At the DFT (r2SCAN) level, V_O defect in the interface region of a-Al2O3 on a-In3GaZn2O8 (3.9 Å deep in the a-In3GaZn2O8 layer measured from interface 1, bonded to 1 Ga, 2 In and 1 Zn) (remark: one site in one model; one charge is only metastable; the glass itself may hold the carrier; the defect moves or rebonds away from this site; not converged with the cell's size; a lower structure may be missing; the same calculation in HSE06 missed its lab check) shows a transition level above valence band of amorphous In3GaZn2O8 (+2/0) of 2.05 eV.
According to HISS, interstitial hydrogen near the interface between amorphous HfO2 and the underlying amorphous In3GaZn2O8 (depth of 3.0 Å in amorphous In3GaZn2O8 from interface 1, 1 O neighbor(s) in charge state +1, 1 Hf and 1 Zn neighbor(s) in charge state -1) (remark: one site in one model; a metastable level in HSE06; its depth differs with its charge; the same calculation in HSE06 missed its lab check) has a transition level above valence band of amorphous In3GaZn2O8 (0/-1) of 1.64 eV.